Computed values

crystal  space group  system  method  remark  result
MgZr9In2  P4/mmm  neutral H interstitial, 24-atom cell  DFT-PBEsol  -  density of states within about 0.4 eV of the Fermi level 0.894 states/eV per atom
W₄Nb  I4/m  -  HISS  -  calculated band gap 0.0 eV
Pd₂CoFe  I4/mmm  (100) surface plane, t_film = 5.6 Å  DFT (LDA)  doubtful: it includes the strain energy of another functional's geometry  surface energy 2.6 J/m²
ThAu2Si2  I4/mmm  (100) surface, 4.3 Å film  DFT-r2SCAN  -  mean distance to the nearest neighbour 2.613 Å; distance between the film's outermost nuclei 2.518 Å; shortest distance between two atoms 2.501 Å
SnPb₂SSe₂  Imm2  (100) surface plane, t_film = 4.2 Å  SCAN  -  electron affinity 3.3 eV
CdSn7O8  Amm2  neutral Sn vacancy (site 5 of 5), 32-atom cell, from the pure elements  r2SCAN+D3(BJ)  -  formation energy 3.7 eV
TaSi₂C₃  Cmc2₁  (010) surface plane, t_film = 8.5 Å  DFT-HSE06  doubtful: it includes the strain energy of another functional's geometry  surface energy 2.3 J/m²
ordered TiSnS₀.₅Se₃.₅  Cm  2D slab, 2-layer slab  r2SCAN-L  -  work function 5.9 eV